Computed values

## rhombohedral LiFeZrSnO$_{6}$ (space group R3)
WC results
remark: not the ground state; doubtful: it includes the strain energy of another functional's geometry
mixing energy relative to LiFeSn$_{2}$O$_{6}$ and LiFeZr$_{2}$O$_{6}$ in the R3 structure: 22.55 meV atom⁻¹